First-principles data

r2SCAN predicts that Sr6Y2Al4O15 (space group C2) has a calculated Kane energy of the transition across the least direct gap of 0.31 eV.
r2SCAN predicts that X2-Dy₂SiO₅ (gap: HSE06, wavelength: 589, thickness: 500) (remark: 4f levels left out) has a calculated Kane energy of the transition across the least direct gap of 0.70 eV.
r2SCAN predicts that orthorhombic CaTiO₃ has a calculated Kane energy of the transition across the least direct gap of 0.56 eV.
r²SCAN+rVV10 predicts that monoclinic Li₂BeSiS₄ (space group Pc) has a calculated Kane energy of the transition across the least direct gap of 0.00 eV.